Simulation summary

Calculations on Li4ScOsO6 (C2) with r2SCAN yield a band-gap shift per unit pressure of -15.2 meV/GPa, a computed bandgap volume deformation potential α_V of 1.52 eV, a computed dE_g^dir/d ln V of 1.46 eV, a logarithmic volume derivative of the magnetic moment of 0.05 and a bulk modulus −V(∂P/∂V) of 99.8 GPa.
Calculations on CuGaTeSe (I212121) with r2SCAN+rVV10 yield a band-gap shift per unit pressure of 53.6 meV/GPa, a computed bandgap volume deformation potential α_V of -3.44 eV, a computed dE_g^dir/d ln V of -3.44 eV and a bulk modulus −V(∂P/∂V) of 64.2 GPa.